First-principles data

r²SCAN+rVV10 run on Ta2Se5 in C2/m finished: crystal density = 7.81 g/cm3, energy relative to competing phases = 45 meV per atom, cohesion energy = 5.10 eV atom⁻¹, total density of states (TDOS) at E_F = 0.17 per eV per atom
r²SCAN+rVV10 run on SnNb2O5 in Pc finished: crystal density = 5.77 g/cm3, energy relative to competing phases = 54 meV per atom, cohesion energy = 6.42 eV atom⁻¹, total density of states (TDOS) at E_F = 0.09 per eV per atom